When UAuSn (P-6m2) is calculated with DFT (r2SCAN), the ρ$_{calc}$ is 12.61 g/cc, the E$_{hull}$ (compound itself excluded from the hull) is -21 meV per atom, the E$_{coh}$ is 4.47 eV/atom and the DOS(E$_{F}$) is 0.49 per eV per atom. When ScZrAs$_{2}$ (scandium zirconium arsenide) (R-3m, No. 166) is calculated with DFT (r2SCAN), the ρ$_{calc}$ is 5.84 g/cc, the E$_{hull}$ (compound itself excluded from the hull) is 14 meV per atom, the E$_{coh}$ is 5.32 eV/atom and the DOS(E$_{F}$) is 0.43 per eV per atom. When NdCuZnP$_{2}$ (neodymium copper zinc phosphide) (P2/m, No. 10) is calculated with DFT-PBE, the cell volume per atom is 18.8 Å^3/atom. When YNiIn intermetallic (P-62m, No. 189) is calculated with DFT (r2SCAN), the total magnetic moment per atom is 0.00 μ_B/atom. We ran r2SCANh on CaPdH$_{2}$ (calcium palladium hydride) (P4/mmm, No. 123) and found that its enthalpy of formation is -0.62 eV/atom. We ran DFT (r2SCAN) on GdZrNbB$_{6}$ (gadolinium zirconium niobium boride) (P6$_{3}$/mmc, No. 194) and found that its total magnetic moment per atom is 0.78 μ_B/atom. We ran DFT (r2SCAN) on CrTc intermetallic (Pm-3m, No. 221) and found that its cell volume per atom is 13.1 Å^3/atom. When LiAlO2 (Pna21) is calculated with DFT-PBE, the ρ$_{calc}$ is 2.63 g/cc, the E$_{hull}$ (compound itself excluded from the hull) is -90 meV per atom and the E$_{coh}$ is 5.54 eV/atom. As measured, LiAlO2 (Pna21) has a density of 2.685 g/cm³ (β, orthorhombic). We ran DFT (r2SCAN) on Lu$_{2}$HfO$_{5}$ (lutetium hafnium oxide) (C2/c, No. 15) and found that its enthalpy of formation is -3.80 eV/atom. When RbLiMnO$_{2}$ (rubidium lithium manganese oxide) (P-4m2, No. 115) is calculated with DFT (r2SCAN), the maximum local magnetic moment is 3.78 μB, the volume magnetization μ$_{0M}$ is 0.00 T and the E(lowest non-FM order) − E(FM) is -144 meV per magnetic atom. We ran r2SCAN+rVV10 on cubic Laves phase GdMg$_{2}$ and found that its ρ$_{calc}$ is 4.32 g/cc, its E$_{hull}$ (compound itself excluded from the hull) is -10 meV per atom, its E$_{coh}$ is 2.75 eV/atom and its DOS(E$_{F}$) is 0.75 per eV per atom. We ran DD-r2SCANH with spin-orbit coupling on KSrAs (potassium strontium arsenide) (P4/nmm, No. 129) and found that its excess of the smallest direct bandgap over the fundamental bandgap at the DD-r2SCANH level is 0.11 eV.